Calculated properties

According to DFT-PBEsol, a cluster of 6 Mn atoms on the clean β-Mo2N(001) surface (lowest heaped or upright form) has a shortest Mn-Mn bond length in the cluster of 2.34 Å, a minimum distance to surface N atoms of 1.89 Å, a cluster net charge from Bader analysis of 0.76 e, a μ_spin(cluster), Hirshfeld of 13.8 μB and an adhesion energy of the cluster to the support, without cluster relaxation energy (positive = attractive) of 13.58 eV.